Simulation summary

Task: estimate the HSE06 defect energies in mass action result for MoS2, doped with 10^19 cm⁻³ Nb, grown at 700 °C with anion share 0.7 (remark: an upper limit).
Answer: log10 of the number of compensating elementary charges per cm³ 12

Q: What does PBE give for Ba2Mo3RuP4 in P4_2/mcm?
A: The theoretical band-gap energy is 0.00 eV.

Task: estimate the r2SCAN result for TiMoRu2P2 in P2_1/m.
Answer: E_form -0.85 eV/atom

Q: What does r2SCAN give for gadolinium oxychloride in R-3m?
A: The mass per unit volume is 5.58 g/cc, the energy relative to the most stable decomposition products is 21 meV per atom and the atomisation energy per atom is 6.08 eV/atom.